Simulation summary

Calculations on a freestanding (111) membrane of 5 cation layers taken from the rhombohedral R3 polymorph of HfO2 (indexed on a 5.1 × 5.1 × 5.1 Å cell, with 1 × (OH⁻ added on the positive face and H⁺ added on the negative face) per 44 Å² cell, faces named by its polarization as cut) with r2SCAN+rVV10 (remark: not checked against measurements; the film left that phase as it relaxed, and what it became depends on the search) yield an effective co-ordination number of cation layer 1, counting inwards from the face with positive bound polarisation charge of 6.1, an effective co-ordination number of cation layer 2, counting inwards from the face with positive bound polarisation charge of 6.8, an effective co-ordination number of cation layer 3, counting inwards from the face with positive bound polarisation charge of 6.8, an effective co-ordination number of cation layer 4, counting inwards from the face with positive bound polarisation charge of 6.8 and an effective co-ordination number of cation layer 5, counting inwards from the face with positive bound polarisation charge of 5.9.
With r2SCAN+rVV10, we obtain for an unsupported 8-cation-layer ZrO2 (001) slab cleaved from the tetragonal P42/nmc phase (indices w.r.t. 3.6×3.6×5.2 Å cell, O swapped for 2 F on both sides, 2× per side per 26 Å²) (remark: not checked against measurements; the film left that phase as it relaxed, and what it became depends on the search) a layer-resolved ECoN averaged over both slab faces, cation layer 1 from the surface of 7.5, a layer-resolved ECoN averaged over both slab faces, cation layer 2 from the surface of 6.8, a layer-resolved ECoN averaged over both slab faces, cation layer 3 from the surface of 7.2 and a layer-resolved ECoN averaged over both slab faces, cation layer 4 from the surface of 7.1.
With r2SCAN+rVV10, we obtain for a free-standing (111) film of 8 cation layers cut from polar orthorhombic (Pca21) Hf0.5Zr0.5O2 (polar axis c, Hf and Zr in alternate planes, with 4 H2O taken up on each face and 1 × (H⁺ taken off on the positive face and H⁺ added on the negative face) per 45 Å² cell) (remark: not checked against measurements) an effective co-ordination number of cation layer 1, counting inwards from the face with positive bound polarisation charge of 6.9, an effective co-ordination number of cation layer 2, counting inwards from the face with positive bound polarisation charge of 6.8, an effective co-ordination number of cation layer 3, counting inwards from the face with positive bound polarisation charge of 6.8, an effective co-ordination number of cation layer 4, counting inwards from the face with positive bound polarisation charge of 6.8, an effective co-ordination number of cation layer 5, counting inwards from the face with positive bound polarisation charge of 6.8 and an effective co-ordination number of cation layer 6, counting inwards from the face with positive bound polarisation charge of 6.8.